First-principles data

DFT (PBEsol) predicts that hcp Ru (space group P63/mmc) has a density of electronic states g(E) within roughly 0.2 eV on either side of the Fermi level of 0.808 states/eV per atom and a Fermi velocity averaged over the Fermi surface of 6.691 10⁵ m/s.
DFT (PBEsol) predicts that the (010) surface of orthorhombic PtSi (space group Pnma) (7.2 Å film) (remark: doubtful) has a density of electronic states g(E) within roughly 0.2 eV on either side of the Fermi level of 0.360 states/eV per atom.
DFT (PBE) gives alpha′-CoFe a density of electronic states g(E) within roughly 0.2 eV on either side of the Fermi level of 0.695 states/eV per atom, a spin polarization near the Fermi level of -58.28 % and a largest single-site spin moment (m_max) of 2.809 μB. Experimentally, it has an ordered moment of 2.9 μB (for Fe).
optB88-vdW gives a sheet of 6R-TaS2 (space group R3m) (4 layers) a density of electronic states g(E) within roughly 0.2 eV on either side of the Fermi level of 0.586 states/eV per atom.
r2SCAN meta-GGA predicts that Pt2GeSi (space group Pmma) has a density of electronic states g(E) within roughly 0.2 eV on either side of the Fermi level of 0.169 states/eV per atom.
PBE+D3(BJ) predicts that a two-dimensional structure of TiSnS2Se2 (space group Pm, No. 6) (1-layer) has a density of electronic states g(E) within roughly 0.2 eV on either side of the Fermi level of 0.182 states/eV per atom.
DFT (PBEsol) gives the (001) CsSeO4 surface (space group I41/amd, No. 141) (10.9 Å slab) a density of electronic states g(E) within roughly 0.2 eV on either side of the Fermi level of 1.372 states/eV per atom.
DFT-LDA gives ScGa (space group Pm-3m) a density of electronic states g(E) within roughly 0.2 eV on either side of the Fermi level of 0.474 states/eV per atom and a Fermi velocity averaged over the Fermi surface of 3.935 10⁵ m/s.
DFT (PBEsol) predicts that the (110) Hf2CN surface (space group P4/mmm, No. 123) (4.6 Å slab) has a density of electronic states g(E) within roughly 0.2 eV on either side of the Fermi level of 0.324 states/eV per atom.
DFT (PBE) gives TiSnSe4 (space group P2/m, No. 10) a density of electronic states g(E) within roughly 0.2 eV on either side of the Fermi level of 0.292 states/eV per atom.
DFT (PBE) gives the (010) Nb5VN3 surface (space group Cm, No. 8) (13.7 Å slab) a density of electronic states g(E) within roughly 0.2 eV on either side of the Fermi level of 0.699 states/eV per atom.
r2SCAN meta-GGA gives ScNbSi2 (space group Pmc21, No. 26) a density of electronic states g(E) within roughly 0.2 eV on either side of the Fermi level of 0.235 states/eV per atom.
optB88-vdW predicts that the (100) surface of TaW5 (space group P2/m) (10.9 Å film) has a density of electronic states g(E) within roughly 0.2 eV on either side of the Fermi level of 0.768 states/eV per atom.
rev-vdW-DF2 gives the (11-20) MoWN2 surface (space group P-6m2, No. 187) (7.1 Å slab) a density of electronic states g(E) within roughly 0.2 eV on either side of the Fermi level of 0.617 states/eV per atom.
DFT (PBEsol) gives the (101) Zr2Ni surface (space group I4/mcm, No. 140) (6.0 Å slab) a density of electronic states g(E) within roughly 0.2 eV on either side of the Fermi level of 1.212 states/eV per atom.
DFT (PBEsol) predicts that Ta3CN2 (space group Amm2, No. 38) has a density of electronic states g(E) within roughly 0.2 eV on either side of the Fermi level of 0.221 states/eV per atom.